1. Ga1 Ir1 V6 [Pm-3], neutral vanadium antisite on the Ir site, relative to the pure elements, supercell of 32 atoms: r2SCAN+SOC (remark: doubtful: it includes the strain energy of another functional's geometry) E_form 2.12 eV